Within harmonic transition-state theory on RPBE//rev-vdW-DF2, SiF2CH3_ads → SiFCH3_ads + F_ads on silicon-terminated TiSi2(111) with the C54 structure is found to have a log10 k_fwd (s⁻¹) at 200 °C of 9.4, a log10 k_fwd (s⁻¹) at 300 °C of 9.9, a log10 k_fwd (s⁻¹) at 400 °C of 10.3 and a base-10 logarithm of the per-site reverse rate constant in s⁻¹ at 300 °C and unit coverages of 11.4.

Within r²SCAN ΔSCF on r²SCAN+rVV10 geometries, a C atom (bonded to 2 O and C, and to N of the surface) of intact adsorbed tBuCOOH on clean TiN(100) (adsorption density 0.86 nm⁻²) (remark: not checked against measurements; at best metastable, as a reacted form is lower; the hole is probably overscreened in this small cell) is found to have a core-level C 1s binding-energy shift (relative to C bonded to 2 O and C in gaseous tBuCOOH, after adding the adsorbate-free surface's work function) of -3.29 eV and a final-state (screening) part of the C 1s shift (relative to C bonded to 2 O and C in gaseous tBuCOOH, after adding the adsorbate-free surface's work function) of -3.09 eV.

Within CCSD(T)//ωB97X-D3(BJ), the reaction BFCl(g) → BF(g) + Cl(g) (remark: not checked against measurements) is found to have a BDE at 0 K of 2.70 eV.

gaseous NiCl2(cod) (name: dichloro(1,5-cyclooctadiene)nickel) was studied in binary-encounter-Bethe (BEB) theory on Hartree-Fock orbitals with an ωB97M-V threshold (remark: not checked against measurements; Hartree-Fock's electronic state may differ from DFT's), where its k_ion (Maxwellian electrons, kBT = 2 eV) equals 5.7e-16 m³/s, its k_ion (Maxwellian electrons, kBT = 3 eV) equals 4.8e-15 m³/s, its k_ion (Maxwellian electrons, kBT = 5 eV) equals 3.3e-14 m³/s and its k_ion (Maxwellian electrons, kBT = 10 eV) equals 1.8e-13 m³/s.